First-principles data

Crystal, Symmetry, System, Theory, Result
MnMoO4F2, P1, -, r2SCAN+U, volume 12 Å³ per atom
Y6OsI10, P-1, -, r2SCAN+rVV10, energy to give off solid I 1.96 eV per I atom; mass that the first step gives off as I 2.1 %
LiGeBO4, I-4, -, hybrid DFT (HSE06), calculated least direct gap 6.95 eV
SbTe2, C2/m, -, r2SCAN+rVV10, energy of formation -0.1 eV per atom
KNa3Cl4, Pm-3m, -, hybrid DFT (HSE06), calculated least direct gap 6.29 eV
Bi2HfTeO7, P1, -, r2SCAN+D3, density 8.41 g/cm³; energy above competing phases 121 meV/atom
Mn2TiO5, Cmc21, -, r2SCAN+U, energy of formation -2.4 eV per atom
Rb2HgSiS4, I-42m, -, DFT (r2SCAN), density 4.10 g/cm³; energy above competing phases 49 meV/atom
Ni3Zn2Al, P4/mmm, -, DFT (r2SCAN), bulk modulus 171 GPa
ZrHg, P4/mmm, -, DFT (r2SCAN), density 11.35 g/cm³; states at Fermi level 0.61 per eV per atom
CsRb2Tl3Bi2, Cmcm, -, DFT-PBE, volume 48 Å³ per atom
Ca2BeSb2, Ibam, -, r2SCAN+rVV10, energy of formation -0.9 eV per atom
Hf2GeH, I4/mcm, -, DFT (r2SCAN), shear modulus 101 GPa; Young's modulus 248 GPa
Fe3GaGe2, P6/mmm, -, DFT-PBE, net moment 0.0 μB per atom
Pt2SeBr2, C2/c, -, DFT (r2SCAN), density 8.21 g/cm³; energy above competing phases 4 meV/atom; cohesive energy 3.67 eV/atom
FePdF5, P21/c, -, DFT (r2SCAN), volume 13 Å³ per atom
Mg2Cu, Fddd, -, DFT-PBE, shear modulus 29.9 GPa; Young's modulus 76 GPa
CsPbH3, Pm-3m, -, DFT (r2SCAN), net moment 0.0 μB per atom
Nb2P5, P21/m, -, DFT (r2SCAN), volume 16 Å³ per atom
NaCl-type silver monoiodide, -, -, DD-r2SCANH with spin-orbit coupling, excess of the least direct gap over the band gap by DD-r2SCANH 1.84 eV
Na4SrSI4, Pmmn, compare: mixture, LDA against the same mixture, energy in LDA above the mixture of its competing phases 34 meV per atom
LiAlSi, F-43m, -, hybrid DFT (HSE06), net moment 0.0 μB per atom
MnRhPtZn, P4mm, -, DFT-PBEsol, energy of formation -0.3 eV per atom
LiMnSi2O6, Cmc21, -, r2SCAN+U+rVV10, calculated band gap 3.1 eV